First-principles data

crystal  space group  method  crystallographic density Dx [g/cm^3]  atomization energy per atom [eV per atom]  D(EF) [per eV per atom]
orthorhombic RbAg₃Au₂  Cmmm, No. 65  r²SCAN  10.06  2.79  0.254